Simulation summary

TiPdNi2Si8 [Cmmm, No. 65]; BLYP (remark: doubtful: it includes the strain energy of another functional's geometry); E_form: 0.00 eV per atom
RuCoIrSi6 [I4mm]; PBEsol; E_form: -0.48 eV per atom
NaTa2O5 [Cmmm, No. 65]; PBEsol; E_form: -2.66 eV per atom
CuLaScO4 [I4mm]; PBEsol; E_form: -2.48 eV per atom
cubic hafnium dioxide [Fm-3m, No. 225]; SCAN; E_form: -3.84 eV per atom; vs observed: HfO2 (phase not stated): formation enthalpy = -271.5 kcal/mol (298 K)
Ti3VSi8 [C222]; SevenNet-l3i5 (machine-learned potential); E_form: -0.55 eV per atom
YPbSbI2 [P-6m2]; rVV10; E_form: -0.44 eV per atom
YRu3SnSi [P-6m2]; PBE; E_form: -0.32 eV per atom
Mo2Ti2S7Se [P3m1]; PBE+D3(BJ); E_form: -1.09 eV per atom
ZrTi2NiSi4 [Pm, No. 6]; PBEsol; E_form: -0.62 eV per atom
niobium monophosphide [Fm-3m, No. 225]; revPBE; E_form: -0.62 eV per atom
NaBiZr2O6 [Amm2, No. 38]; r2SCAN (remark: doubtful: it includes the strain energy of another functional's geometry); E_form: -2.84 eV per atom
cubic BaSnO3 [Pm-3m]; optB88-vdW; E_form: -2.56 eV per atom
AgC6 [P6/mmm, No. 191]; LDA (remark: doubtful: it relaxed to a cell whose proportions differ from the given one's by over 8%); E_form: 0.38 eV per atom
ScGa3Al2N6 [Cm, No. 8]; PET-OMAD-S (machine-learned potential); E_form: -1.06 eV per atom
MnAs2O6 [P-31m]; LDA (remark: doubtful: it includes the strain energy of another functional's geometry); E_form: -1.47 eV per atom
Mg4TiSnO8 [F-43m, No. 216]; PBEsol; E_form: -2.67 eV per atom
rock-salt GeSe [Fm-3m]; TPSS; E_form: -0.26 eV per atom; vs observed: GeSe (Pnma): formation enthalpy = -50.3 kJ/mol (298.15 K, fluorine combustion calorimetry)
Y2ScAlN4 [R3m, No. 160]; PET-OMat-S+D3(BJ) (machine-learned potential); E_form: -1.70 eV per atom
AgCu2Sn [P-6m2, No. 187]; rSCAN (remark: doubtful: it includes the strain energy of another functional's geometry); E_form: 0.22 eV per atom
Sc3CdC [Pm-3m, No. 221]; PET-MAD-S 1.6 (machine-learned potential); E_form: -0.63 eV per atom
Mn5CdSe [P4/mmm, No. 123]; LDA (remark: doubtful: it includes the strain energy of another functional's geometry); E_form: 0.43 eV per atom
LuNiP [F-43m, No. 216]; PET-OMat-S+D3(BJ) (machine-learned potential); E_form: -1.04 eV per atom
Ag4CuNiSn2 [Pm, No. 6]; PBEsol; E_form: 0.01 eV per atom
Sn4GeS5Se5 [P3m1, No. 156]; LDA (remark: doubtful: it includes the strain energy of another functional's geometry); E_form: -0.35 eV per atom
Ga2Cd3SnO8 [Cm, No. 8]; LDA; E_form: -1.63 eV per atom
Cd3In2O6 [R3m, No. 160]; LAK (remark: doubtful: it includes the strain energy of another functional's geometry); E_form: -1.61 eV per atom
pre-perovskite lead titanium oxide; SevenNet-0 (machine-learned potential); E_form: -2.37 eV per atom; vs observed: PbTiO3 (tetragonal, P4mm): formation enthalpy = -1145.2 kJ/mol (298 K)
InSbAlAs3 [Imm2]; PET-OMAD-S (machine-learned potential); E_form: 0.02 eV per atom
Ti4VC2N3 [R3m, No. 160]; PET-MAD-S 1.6 (machine-learned potential); E_form: -1.50 eV per atom
Zr2CTe [P63/mmc]; SevenNet-0 (machine-learned potential); E_form: -0.93 eV per atom
Sn2Se3Te [P-3m1, No. 164]; r²SCAN+D3(BJ); E_form: -0.35 eV per atom